Q: What does DFT-PBEsol give for a (100) slab of FeCo4Ge (thickness ≈ 15 Å, indices referred to the ordered cell)?
A: The lattice constant a is 3.473 Å, the lattice constant b is 5.034 Å, the mean distance to the nearest neighbour is 2.410 Å and the height between the outermost atoms is 13.45 Å.

Q: What does MACE-MPA-0 (machine-learned potential) give for iodine replacing tellurium (site 2 of 3) in Ti2Pt2Se5Te3 [P3m1] (site fraction 1/9) (remark: doubtful: it includes the strain energy of another functional's geometry)?
A: The substitution energy is 0.53 eV.